Calculated properties

A Zr dopant on a Mg site (Zr_Mg) in MgO (charge 0, spin 1, about D4h symmetry) was studied in DD-PBE0 on HSE06 geometries, where its combined contribution of all magnesium atoms to the net spin magnetisation equals 0.17 electrons, its combined contribution of all oxygen atoms to the net spin magnetisation equals 0.51 electrons and its combined contribution of all zirconium atoms to the net spin magnetisation equals 1.32 electrons.